Simulation summary

compound & symmetry & system & method & result \\
\hline
ScHI$_2$ & No. 160 & temperature: 300, carriers: holes, doping: 19 & r²SCAN & mobility of holes at 300 K by AMSET along the second-best axis 22 cm²/(V s); share of polar phonons in the pure crystal's scattering of holes at 300 K 76 %; mobility with 10¹⁹ holes per cm³ at 300 K by AMSET 25 cm²/(V s); conductivity with 10¹⁹ holes per cm³ at 300 K by AMSET 40 S/cm; peak figure of merit with holes at 300 K for an assumed lattice 0.24; holes' deformation potential 1.8 eV \\
KSbTe$_2$ & No. 166 & temperature: 300, carriers: holes, doping: 19 & r²SCAN & mobility of holes at 300 K by AMSET along the second-best axis 10 cm²/(V s); holes' deformation potential 2.2 eV; electronic permittivity, as AMSET was given it 11.8 \\